DFT results

PBEsol on r2SCAN geometries gives Na dissolved in aluminum (Al) in Fm-3m (remark: the same calculation in r2SCAN missed its lab check on differences between solutes) an equilibrium vacancy-mechanism diffusion activation energy Q, measured from its lowest-energy site of 1.22 eV.